Simulation summary

B3LYP-D4/C-PCM with no outer waters gives the water-solvated [TaBr(OH)4(H2O)] complex (distorted octahedral singlet complex) a r(Ta–Br) of 2.742 angstrom, a d_min(Ta–OH) of 1.916 angstrom, a length of the longest tantalum–hydroxide bond of 1.924 angstrom and a tantalum–water bond length of 2.315 angstrom.